Simulation summary

We ran r²SCAN+rVV10 on the (105) surface of Ga2Ge3Se (I-4m2) and found that its surface energy is 0.9 J/m2.
When the (211) surface plane of RuLaB$_{4}$ (Pbam) is calculated with DFT (r2SCAN), the surface energy is 1.9 J/m2.
When the (011) surface of CaDy2Ta2WN6 (Pnma) is calculated with DFT (r2SCAN), the surface energy is 1.6 J/m2.
We ran r²SCAN+rVV10 on the (0001) surface plane of ordered Sb$_{2}$Te$_{0.5}$Se$_{2.5}$ (R$\bar{3}$m) and found that its surface energy is 0.2 J/m2.